Crystal, Symmetry, Case, Functional, Remark, Result
MgO (magnesium oxide), "Fm3̄m, no. 225", "Cr_Mg, charge +1, spin 3/2, about Oh symmetry, nucleus: Cr with 6 O at 2.02 Å, part of the defect and with the most spin", DD-PBE0 on HSE06 geometries, not checked against measurements, chromium-53 nuclear quadrupole coupling constant (NQCC) 0.00 MHz
OH-terminated α-cristobalite SiO₂(101) with 4.9 single Si-OH groups per nm², -, "band of the symmetric Mo-Cl stretch of Cl bonded to Mo (mixed with the skeletal bend at Mo bonded to two Cl and three O; torsion of OH bonded to Si; one mode per cell) at the reacting site after the step O-MoOCl3* + H2O → O-MoOCl2(OH)* + HCl (earlier: MoOCl4 binds at O-H and loses Cl as HCl), simulation cell of 1.6 nm²", rev-vdW-DF2, "such values missed their lab check in r2SCAN+rVV10; the product may have lower forms; less sure, as it couples to atoms that were held", vibrational frequency in the harmonic approximation 353 cm-1
amorphous In-Ga oxide (In:Ga = 1:1), -, "O atom (bonded to 3 In and 1 Ga; 2.80 Å from the defect) at an O vacancy (charge 0; the missing O was bonded to 2 In and 2 Ga; nearest metals Ga at 1.3 Å, In at 1.9 Å, In at 2.2 Å, Ga at 2.6 Å and Ga at 3.6 Å)", LAK on r2SCAN geometries, "such values missed their lab check; a learned potential made the glass; the sign means little, as η is near 1", electric quadrupole coupling constant C_Q of the O-17 nucleus -1.81 MHz
4H-silicon carbide, -, "(Sc_Si + P_Si) complex, 4H polytype, 0 charge state, Si site with 4 C neighbors at 1.88–1.89 Å", r2SCAN, such values missed their lab check, "initial-state C 1s core-level binding energy shift relative to the pristine crystal for an atom 1.2 Å from the defect center -0.20 eV; initial-state C 1s core-level shift (CLS) in binding energy vs. pristine bulk, mean over 2 atoms 2.4 Å from the defect centre 0.84 eV; initial-state C 1s core-level binding-energy shift relative to the perfect crystal (single atom 2.6 Å from the defect center, lower value of the 2 inequivalent sites at that distance) -0.98 eV; initial-state chemical shift of the carbon 1s binding energy, referenced to the perfect lattice, for the atom with the higher value of 2 distinct kinds lying 2.6 Å from the centre of the defect -0.89 eV; initial-state Si 2p core-level binding energy shift relative to the pristine crystal for an atom 2.6 Å from the defect center 0.04 eV; initial-state C 1s core-level binding energy shift relative to the pristine crystal for an atom 3.2 Å from the defect center 0.70 eV"
the gas-phase ligand exchange WH(O)Cl3 + AlH3 → WH2(O)Cl2 + AlH2Cl, -, -, PBE0-D3(BJ)//ωB97X-D3(BJ), not checked against measurements, heat of reaction ΔH at 298 K -89.8 kJ/mol
amorphous In-Zn oxide (In:Zn = 2:1), -, "In atom (bonded to 6 O; 2.96 Å from the defect) at interstitial H (charge +1; as a hydroxyl; nearest metals Zn at 2.4 Å, In at 2.6 Å, In at 2.8 Å, In at 2.9 Å and In at 3.0 Å)", r2SCAN, "such values missed their lab check, which had only other elements; a learned potential made the glass; the structure isn't a minimum in HSE06", ¹¹⁵In nuclear quadrupole coupling constant (C_Q) -216 MHz; electric-field-gradient (EFG) asymmetry η 0.08
HfO2, P42/nmc, Rh on Hf's site, r2SCAN, the spin is unsure, number of unpaired electrons (q = -3) 0.0; Rh local moment for q = +4 (PAW sphere) 1.52 Bohr magnetons; Rh local moment for q = +3 (PAW sphere) 1.19 Bohr magnetons; Rh local moment for q = +1 (PAW sphere) 1.21 Bohr magnetons; Rh local moment for q = 0 (PAW sphere) 0.73 Bohr magnetons; Rh local moment for q = -2 (PAW sphere) 2.43 Bohr magnetons
corundum (alumina), -, "(V_O + Ga_Al) complex, N↑ − N↓ equivalent to 1 μB at q = +1 and 0 μB at q = 0", r2SCAN, "one charge is never the lowest (negative U); such barriers missed their lab check, and real ones can be far lower", "classical activation energy for electron capture at charge +1, from the CC diagram 2.04 eV; Marcus barrier height for electron trapping at the defect with charge +1 1.27 eV; classical hole capture barrier at charge 0 from the configuration coordinate diagram 0.11 eV; Marcus barrier height for hole trapping at the defect with charge 0 0.07 eV"
bare (101̄0) facet of GaN, -, "band of the symmetric Ga-N stretch of N bonded to three Ga and Hf (mixed with the skeletal bend at Ga bonded to four N; 2 modes per cell) at the reacting site after the step Hf(NMe2)4 → Hf(NMe2)3* + NMe2*, simulation cell of 1.0 nm²", PBEsol, the product may have lower forms, mean bond distance of the stretching bonds 2.001 Å
"antipolar Pbca phase of ZrO₂ with Ba and Ta substituted on 3.12% and 6.25% of the cation sites, respectively", -, "0 GPa, Zr₂₉Ta₂BaO₆₄ quasirandom supercell, single configuration", PBEsol, not checked against measurements, relative energy (polar Pca2_1 phase = 0) -12.3 meV per formula unit
BN (boron nitride), -, "primary N recoil, hexagonal BN structure, atom with 3 B neighbours, 192 atoms at 0 K, lattice from r2SCAN+rVV10, recoil direction [0.16 -1 0.84 0.47] (60° from a bond), passing 1.0 Å from the N atom 4.2 Å along the path, one run with a 24.8 eV recoil", HSE06 on r2SCAN geometries, not checked against measurements, trajectory's peak potential energy above that of the defect-free crystal 19.81 eV
(CH₃)₂NNH₂* dissociation to CH₃N(CH₂)NH₂* + H* on CO/Ru(0001) with 9.8 CO species/nm², -, A = 1.02 nm², rev-vdW-DF2, "the layer rearranges into a higher form than its reference, and a lower one may exist", "length of the breaking C-H bond in the transition state 1.49 Å; imaginary frequency of the transition state (magnitude, rigid slab) 936 cm-1; net Bader charge of the adsorbate at the transition state 0.27 e; zero-point energy correction to the forward activation energy -0.15 eV"
N penetration into γ-TiAl through its Al-terminated (110) surface, -, "indices of the four-atom cell, 1.5 N atoms/nm², from its most stable site up to 2.15 Å deep to that 2.15 to 5 Å deep", RPBE + harmonic transition-state theory on rescaled rev-vdW-DF2 geometries and vibrations, not checked against measurements, lg(k/s⁻¹) at 200 °C -11.1; lg(k/s⁻¹) at 300 °C -6.9; lg(k/s⁻¹) at 400 °C -3.9
(100) silicon with a 2×1 dimer reconstruction and every dimer atom singly Cl-terminated, -, "etch step (*Si)SiCl3 + H2O(g) → *SiH + SiCl3(OH)(g) (H2O breaking the last Si-Si back bond; once the site has reacted with 2 Cl2), in-plane cell area of 1.18 nm²", rev-vdW-DF2//r2SCAN+rVV10, not checked against measurements; includes the strain of a crowded layer, E_ads of the reactant (negative if bound) -0.16 eV
glassy Ga₂O₃, -, "Ga atom (bonded to 5 O; 3.33 Å from the defect) at interstitial H (charge +1; as a hydroxyl; nearest metals Ga at 2.4 Å, Ga at 2.4 Å, Ga at 2.8 Å, Ga at 3.0 Å and Ga at 3.3 Å)", r2SCAN, "not checked against measurements; a learned potential made the glass; without the cell's charged background, about 0.2 eV higher per unit of positive charge; with the core hole its sign may differ", "ΔE_B(Ga 1s, initial state) with respect to the pristine-film Ga average 0.16 eV; Ga 1s BE shift (initial state only, same atom, defective minus pristine) 0.14 eV"
clean Pt(111) surface, -, "In atom (in C2H6In; bonded to 2 C, and to 3 Pt of the surface) of the adsorbed product of the step InMe3 → InMe2* + Me*, adsorbate coverage of 0.94 per nm²", r2SCAN ΔSCF on r2SCAN+rVV10 geometries, not checked against measurements; the program warned about the relaxation's electronic state; the product may have lower forms, "work-function-corrected In 3d5/2 core-level shift relative to In bonded to 3 C in gaseous InMe3 (adsorbate-free surface Φ added) -1.38 eV; initial-state part of the In 3d5/2 shift (relative to In bonded to 3 C in gaseous InMe3, after adding the adsorbate-free surface's work function) 1.36 eV; final-state (screening) part of the In 3d5/2 shift (relative to In bonded to 3 C in gaseous InMe3, after adding the adsorbate-free surface's work function) -2.74 eV"